Task: estimate the ωB97M-V//ωB97X-D3(BJ) result for gaseous CaH⁻ (anion of: calcium monohydride).
Answer: ground-state multiplicity 1

Task: estimate the r2SCAN ΔSCF on r2SCAN+rVV10 geometries result for a C atom (in a molecule with no bond to the surface; bonded to 3 H and C) of intact adsorbed MeCHO on amorphous SiO2 bearing 4.1 OH groups per square nanometer (coverage 0.69 per nm²) (remark: not checked against measurements; one small patch, and a learned potential made the glass; the surface is metastable, as it has a lower form; at best metastable, as a reacted form is lower).
Answer: core-level C 1s binding-energy shift (relative to C bonded to 3 H and C in gaseous MeCHO) -0.15 eV, initial-state part of the C 1s shift (relative to C bonded to 3 H and C in gaseous MeCHO) 0.68 eV and final-state (screening) part of the C 1s shift (relative to C bonded to 3 H and C in gaseous MeCHO) -0.83 eV

Task: estimate the RPBE ΔSCF on r2SCAN+rVV10 geometries result for an Al atom (in C2H6Al; bonded to 2 C, and to O and 2 Ru of the surface) of reacted AlMe3 (split into C2H6Al (on O and Ru) and CH3 (on Ru)) on O-precovered Ru(0001) (0.25 ML, hcp sites, 2×2) (coverage 0.99 per nm²) (remark: not checked against measurements; other products may be lower).
Answer: core-level Al 2p3/2 binding-energy shift (relative to Al bonded to 3 C in gaseous AlMe3, after adding the adsorbate-free surface's work function) -1.37 eV

Q: What does PBEsol on rescaled r2SCAN geometries give for a freestanding 1.71 nm (001) film of tantalum monophosphide (I41md) (12 atomic layers, unlike faces with the top one Ta-terminated, 300 K, current along the less conductive in-plane <100> axis) (remark: not checked against measurements; functionals differ widely on its moments)?
A: The ballistic conductance per unit width G/W is 8.72 G₀/nm, the area-specific ballistic conductance G_bal/A is 0.398 ×10¹⁵ S/m², the ballistic conductance per area normalized to the bulk value is 7.80 and the ratio of electrical conductivity to that of the bulk for a common constant relaxation time is 4.74.